| Formula | System | Functional | Remark | Result |
|---|---|---|---|---|
| an isolated pair of neutral H and Sc atoms | lowest electronic state found, relative to the separate atoms | scalar-relativistic ωB97M-V | not checked against measurements | pair potential V(r) at r = 1.2 Å 0.590 eV; pair potential V(r) at r = 1.3 Å -0.622 eV; pair potential V(r) at r = 1.4 Å -1.427 eV |
| [In(NH₃)₄(H₂O)₂]³⁺ in aqueous solution | oct., spin mult. 1 | B3LYP-D4/C-PCM with no outer waters | - | shortest bond length from In to ammonia 2.242 Å; longest bond length from In to ammonia 2.249 Å; indium–water bond length 2.305 angstrom |
| nitrogen incorporated in place of oxygen in an amorphous oxide of In, Ga and Zn in the atomic ratio 2:2:1 | where the host O had bonds of 1.93, 2.09, 2.15 and 2.15 Å to Ga, In, Zn and In, respectively | HSE06 (relaxed in HSE06) | a learned potential made the glass; not checked against measurements, and a related check on crystals missed; one site in one model | transition level ε(1+/0) measured down from the CBM 0.86 eV; transition level ε(0/1-) measured down from the CBM 0.79 eV; transition level ε(1+/1-) measured from the VBM 1.68 eV; transition level ε(1+/0) measured from the VBM 1.65 eV; transition level ε(0/1-) measured from the VBM 1.72 eV |
| amorphous In-Ga-Zn oxide (In:Ga:Zn = 4:1:1) | O atom (bonded to 3 In; 3.98 Å from the defect) at interstitial H (charge +1; as a hydroxyl; nearest metals In at 2.6 Å, In at 2.6 Å, In at 2.7 Å, In at 3.2 Å and In at 3.5 Å) | HSE06 on r2SCAN geometries | such values missed their lab check; a learned potential made the glass; the structure isn't a minimum in HSE06 | ¹⁷O quadrupolar coupling constant C_Q 5.20 MHz |
| the gas-phase reaction SeMe(NHtBu) → SeMe + NHtBu | - | r2SCAN-D4//PBE0-D3(BJ) | not checked against measurements | DH_298 (bond dissociation enthalpy) 207.9 kJ mol⁻¹ |
| 0°-aligned WS₂ homobilayer with a lateral offset midway between those of AbA BcB and AbA CaC stacking | stacking notation starts at the bottom, capitals mark anions | rev-vdW-DF2 | not checked against measurements; sensitive to the choice of valence shells | energy measured from that of the AbA BcB registry 15.34 meV per unit cell; vertical separation between the closest atomic planes of neighboring layers 3.164 angstrom |
| HCl-mediated Al–N bond scission in aqueous [Al(OH)₃–NH₂]⁻ (cluster model for AlN in alkaline media) | with 3 extra waters treated explicitly, 1 mol L⁻¹ preassembled etchant, metal first coordinates the incoming group | PBE0-D3(BJ)/SMD//B3LYP-D4 | this method missed its lab check; the change with temperature is unreliable; the metal has fewer neighbors than in many solids, so may react far more easily than its film; the metal may hold too few waters; ωB97M-V's barriers on metals are below measured ones | log10 k (Eyring, per bond, k in s⁻¹, 80 °C, 1 M preassociated etchant) 6.2 |
| gas-phase reaction MoO2I2 → MoO2I + I | - | a collision-limit estimate on r2SCAN-D4//PBE0-D3(BJ) | not checked against measurements | log10(k∞,max/s⁻¹) at 200 °C -15.0; log10(k∞,max/s⁻¹) at 300 °C -9.4; log10(k∞,max/s⁻¹) at 400 °C -5.4 |
| Cu (111), bare | reaction Hf(NMe2)4 → Hf(NMe2)3* + NMe2* (Hf(NMe2)4 = tetrakis(dimethylamido)hafnium) at a full inhibitor layer of 1,3-dimethylimidazol-2-ylidene (bound by IMe → C5H7N2* + ½ H2; 3.4 per nm²), less one molecule per cell,, surface cell area 1.48 nm², p = 10 Pa | transition-state theory on optB88-vdW//r2SCAN+rVV10 | not checked against measurements; the inhibitors move aside, over an unknown barrier; with estimated vibrations | decadic logarithm of the rate coefficient in s⁻¹ for reaction out of the adsorbed state at 250 °C -17.0 |
| amorphous SiO2 with 4.1 Si-CH3 per nm² | surface Si atom (bonded to 2 O and C, and to C of the adsorbate; 2.2 Å below the adsorbate-free surface's top heavy atom) beside reacted AlEt3 (split into C4H10Al (on O) and C2H5 (on Si)), coverage 0.69 per nm² | r2SCAN+rVV10 | one small patch, and a learned potential made the glass; other products may be lower | min. Si-O bond distance 1.64 angstrom; distance from Si to its farthest bonded O neighbor 1.65 angstrom; d(Si–C) 1.83 angstrom; bond length between surface Si and adsorbate C 1.88 angstrom |
| bare monoclinic HfO2(001) | etch step CH3F(g) → CH3 (on 1 O) + F (on 2 Hf) (CH3F breaking its C-F bond), 1.06 nm² cell | RPBE//r2SCAN+rVV10 | not checked against measurements; the surface is metastable, as it has a lower form | reaction barrier with respect to the adsorbed reactant 1.31 eV; transition state energy with respect to the separated reactants 1.20 eV; transition-state energy relative to the final state, ETS − EFS 2.82 eV |
| oxygen vacancy near the Al₂O₃/Al₀.₂₅Ga₀.₇₅N(0001) interface | a-Al₂O₃/Al₀.₂₅Ga₀.₇₅N(0001) Ga-face, interface 1, 3.6 Å into the a-Al₂O₃, site bonded to 3 Al | HSE06 | one site in one model; includes a wider rearrangement of the stack; not converged with the cell's size; a lower structure may be missing; this method missed its lab check | energy of the +2/0 transition level relative to the valence-band edge of Al₀.₂₅Ga₀.₇₅N 3.06 eV; conduction band minimum of Al₀.₂₅Ga₀.₇₅N minus the (+2/0) charge transition level 0.66 eV; +2/0 CTL referenced to the VBM of amorphous Al₂O₃ 3.57 eV; conduction band minimum of amorphous Al₂O₃ minus the (+2/0) charge transition level 1.87 eV |